First-principles data

| Crystal | Symmetry | Case | Functional | Work function [eV] |
|---|---|---|---|---|
| cubic Cr3Al | Pm-3n | (110)-oriented surface, terminated by 2 Al, with 2 Cr beneath | r2SCAN | 4.32 |
| tetragonal V8Zn | I4/mmm | (110)-oriented surface, V2Zn-terminated, with 3 V beneath | r2SCAN | 4.40 |
| monoclinic ZrTi4N | C2/c | (100)-oriented surface, Zr-terminated, with Ti beneath | r2SCAN | 3.38 |
| CaFe2Si2 | I4/mmm | (001) surface, ending in Si over 2 Fe | r2SCAN | 4.75 |